DFT results

Compound & Case & Method & Remark & Result \\
\hline
gaseous WH2Cl4 & name: tetrachlorodihydridotungsten & B2GP-PLYP-D3(BJ)//ωB97X-D3(BJ) & not checked against measurements & VIE 10.12 eV; adiabatic ionization energy (AIE) including structural rearrangement of the cation 7.57 eV; vertical electron affinity (VEA) 2.88 eV; adiabatic electron affinity (EA_a) 3.24 eV; vertical detachment energy of the anion 3.53 eV \\
gaseous SnH3Ph & name: trihydrido(phenyl)tin & B2GP-PLYP-D3(BJ)//ωB97X-D3(BJ) & not checked against measurements & VIE 9.18 eV; adiabatic ionization energy 8.89 eV \\
gaseous GaMe(NHMe) & name: methyl(methylamido)gallium & r2SCAN-D4//ωB97X-D3(BJ) & not checked against measurements & VIE 7.43 eV; adiabatic ionization energy 6.27 eV; vertical electron affinity (VEA) 0.64 eV; adiabatic electron affinity (EA_a) 1.13 eV; vertical detachment energy of the anion 1.40 eV \\
gaseous TiCp2Me2 & name: bis(cyclopentadienyl)dimethyltitanium & r2SCAN-D4//ωB97X-D3(BJ) & not checked against measurements & VIE 7.94 eV; adiabatic ionization energy 7.43 eV; vertical electron affinity (VEA) 0.30 eV; adiabatic electron affinity (EA_a) 0.70 eV; vertical detachment energy of the anion 0.70 eV \\
gaseous SiF(NMe2) & name: (dimethylamido)fluorosilicon & r2SCAN-D4//ωB97X-D3(BJ) & not checked against measurements & VIE 9.03 eV; adiabatic ionization energy 8.61 eV \\
gaseous TeH(NMe2) & name: (dimethylamido)hydridotellurium & B2GP-PLYP-D3(BJ)//ωB97X-D3(BJ) & not checked against measurements & VIE 8.30 eV; adiabatic ionization energy 7.45 eV; adiabatic electron affinity (anion is a weakly bound complex of fragments) 0.56 eV; vertical detachment energy (VDE) of the anion as a loosely bound fragment complex 2.24 eV \\
gaseous AlH(NH2) & name: amidohydridoaluminium & B2GP-PLYP-D3(BJ)//ωB97X-D3(BJ) & not checked against measurements & VIE 7.73 eV; adiabatic ionization energy 6.82 eV; vertical electron affinity (VEA) 0.53 eV; adiabatic electron affinity (EA_a) 0.84 eV; vertical detachment energy of the anion 1.12 eV \\
gaseous Sn(allyl)Me3 & name: (allyl)trimethyltin & r2SCAN-D4//ωB97X-D3(BJ) & not checked against measurements & VIE 8.10 eV; adiabatic ionization energy 7.34 eV \\